Tl2MnBr4Cl2 [I4/mmm] was studied in vdW-DF-cx (remark: doubtful: it includes the strain energy of another functional's geometry), where its energy of mixing from Tl2MnBr6 and Tl2MnCl6 in the Fm-3m structure equals 1.056 meV/atom.